Calculated properties

According to HSE, interstitial oxygen close to the interface of o-Hf0.5Zr0.5O2(100) with amorphous SiO2 (0.4 Å into the orthorhombic Hf0.5Zr0.5O2 from interface 2, bonded to 1 Hf + 1 Si + 1 Zr at charge +2, bonded to 1 Hf + 1 Si + 1 Zr at charge -2) (remark: one site in one model; the defect moves or rebonds away from this site; this method missed its lab check) has a defect charge transition energy (+1/0) above the valence band edge of orthorhombic Hf0.5Zr0.5O2 of 1.48 eV, a trap depth ε(+1/0) below the o-Hf0.5Zr0.5O2 CBM of 4.09 eV, an Et − Ev (+1/0), a-SiO2 of 1.93 eV, an energy from the +1/0 transition level up to the amorphous SiO2 CBM of 5.54 eV, a defect charge transition energy (0/-2) above the valence band edge of orthorhombic Hf0.5Zr0.5O2 of 2.42 eV and a trap depth ε(0/-2) below the o-Hf0.5Zr0.5O2 CBM of 3.15 eV.